Simulation summary

| Crystal | System | Functional | Remark | Result |
|---|---|---|---|---|
| Ga vacancy with added H near the interface of Al₂O₃ on As-terminated In₀.₅Ga₀.₅As(001) | 5.4 Å deep in In₀.₅Ga₀.₅As, interface 1, top As-terminated In₀.₅Ga₀.₅As(001)/Al₂O₃ interface | HSE06 hybrid DFT | one site in one model; a metastable level; includes a wider rearrangement of the stack; this method missed its lab check | E_t − E_v (+2/+1), In₀.₅Ga₀.₅As 0.19 eV; E_t − E_v (+1/0), In₀.₅Ga₀.₅As 0.13 eV; E_t − E_v (0/-1), In₀.₅Ga₀.₅As 0.30 eV |
| V_P near the interface of pseudomorphic In₀.₅Ga₀.₅As on InP(001) | 2.3-Å depth into InP relative to interface 1, bonded to 4 In atoms | TASK | one site in one model; one charge is only metastable; the same calculation in HSE06 missed its lab check | E_t − E_v (+3/+2), In₀.₅Ga₀.₅As -0.23 eV; E_t − E_v (+3/+1), In₀.₅Ga₀.₅As -0.50 eV; E_t − E_v (+2/+1), In₀.₅Ga₀.₅As -0.76 eV |